Computed values

r2SCAN+rVV10 run on VHSe2 [R3m] finished: valence-band separation Ev1 − Ev2 = 0.49 eV
r2SCAN meta-GGA run on MgRhAl11 [C2/m] finished: volume per atom = 16 Å3/atom
r2SCAN with spin–orbit coupling run on C14H10O5 [C2/c] finished: band gap Eg including spin-orbit coupling (r2SCAN) = 3.14 eV
r2SCAN meta-GGA run on BaBr2·2H2O [C2/c] finished: ratio of bulk modulus to shear modulus = 2.10, longitudinal sound velocity = 3.46 km s⁻¹, transverse speed of sound = 1.87 km s⁻¹, mean sound speed = 2.08 km s⁻¹, ΘD = 246 K, κL,min = 0.63 W/(m K)